TaIrCoAl in R3m by r²SCAN -> CBM effective mass 0.30 mₑ
ordered Ba0.5Sr0.5NiSi in Imma by GGA-PBEsol -> ΔEf -0.54 eV atom⁻¹
TaMoRu3Co3 in P4mm by rSCAN -> mean atomic volume 12.9 Å^3/atom
ZnSnO2 in I4mm by DD-r²SCANH -> calculated bandgap energy 2.96 eV
CuInSn in F-43m by r²SCAN -> a-axis length 6.351 angstrom, theoretical density 7.702 g/cm3, mean NN distance 2.750 angstrom, shortest interatomic distance involving Sn 2.750 angstrom
vacancy-ordered double perovskite Cs2TeI6 by r²SCAN -> mean atomic volume 46.8 Å^3/atom
Cd5OSe4 in I-4m2, lattice parameters set to Cd5OS4 values by GGA-PBEsol -> calculated bandgap energy 0.37 eV
BSi2As in I-42d by GGA-PBEsol -> Hill shear modulus 83.81 GPa, E_VRH 201.1 GPa, single-crystal elastic constant C11 197.8 GPa, single-crystal elastic constant C12 68.11 GPa, single-crystal elastic constant C13 69.99 GPa, single-crystal elastic constant C33 191.7 GPa